First-principles data

LDA predicts that aluminum-doped monoclinic HfO$_{2}$, S.G. P21/c, 6.25% cation-site doping, O-site vacancies 1.56% compensating and 1.56% uncompensated (fully relaxed, single Hf$_{30}$Al$_{2}$O$_{62}$ SQS) (remark: not checked against measurements) has a pseudocubic short-axis length of 5.042 Å, an intermediate-length cell edge in the pseudocubic setting of 5.098 Å and a long-axis lattice parameter of the pseudocubic cell of 5.208 Å.